Simulation summary

With PET-OMat-S (machine-learned potential), we obtain for triclinic Mg$_{2}$Au$_{4}$Se$_{3}$S$_{5}$ (P1) a bulk modulus of 53 GPa. With SOGGA, we obtain for tetragonal intermetallic Pt$_{2}$ZnCu$_{5}$ (I4/mmm) a density of states within about 0.2 eV of the Fermi level of 0.236 states/eV per atom. Calculations on trigonal W$_{2}$S$_{3}$Te (P3m1) (+1% uniaxial strain along [11-20]) with r2SCAN+rVV10 yield a volume of 19.9 Å³ per atom. With PBEsol, we obtain for rocksalt baria a volume of 20.7 Å³ per atom. Calculations on PbSi3C3Sn (Pm) (on the lattice of GeSi3C3Sn) with HSE06 yield a density of states within about 0.2 eV of the Fermi level of 0.128 states/eV per atom. As measured, WSi2 (hexagonal, P6222) has a band gap of 0.4 eV (film, thermal gap from intrinsic region above 800 K, metastable phase, sheet resistivity vs temperature). Calculations on beta-tungsten silicide (+1.6% uniaxial strain along [11-20], other dimensions held) with HSE06 yield a calculated band gap of 0.35 eV. In the lab, LiNO2 (phase not stated) shows a formation enthalpy of -372.4 kJ/mol (298 K). With PBEsol, we obtain for LiNO2 (Amm2) an energy of formation of -0.88 eV per atom. With r2SCAN, we obtain for rhombohedral copper zinc tin oxide CuZnSn$_{2}$O$_{6}$ (R3) a net moment of 0.10 μB per atom. With r2SCAN, we obtain for tetragonal GaB$_{2}$N$_{2}$P (I$\bar{4}$m2) (remark: without LO-TO splitting) a top optical phonon of 943 cm⁻¹. With PBEsol, we obtain for rhombohedral Sn$_{2}$Ge$_{2}$SSe$_{3}$ (R3m) (remark: doubtful: it relaxed to a cell whose proportions differ from the given one's by over 8%; without LO-TO splitting) a top optical phonon of 217 cm⁻¹. Calculations on CdSiO3 (R-3) with SevenNet-0 (machine-learned potential) yield a lowest optical phonon at the zone centre (negative if imaginary) of 108.2 cm⁻¹. With PBEsol, we obtain for 2H-barium nickel trioxide (-2% uniaxial strain along [0001]) (remark: without LO-TO splitting) a top optical phonon of 661 cm⁻¹. Calculations on trigonal Zn$_{3}$Pb$_{3}$Se$_{5}$Te (P3m1) with PET-OMAD-S (machine-learned potential) yield a volume of 29.7 Å³ per atom. With PBEsol, we obtain for cubic intermetallic TiRuIrIn (F$\bar{4}$3m) (remark: without LO-TO splitting) a top optical phonon of 218 cm⁻¹. Calculations on orthorhombic hafnium titanium germanide Hf$_{3}$TiGe$_{2}$ (Fmm2) with PBEsol yield a density of states within about 0.2 eV of the Fermi level of 0.432 states/eV per atom. Calculations on Ag2PbSnCl6 (R3) with LDA yield a mean electron mass of 0.95 electron masses.